DFT results

crystal, space group, functional, result
LuFeCo2, R-3m, r2SCAN, bulk modulus 140 GPa
Ti₂ZnIn, "P4/mmm, #123", r2SCAN, volume 17.4 Å³ per atom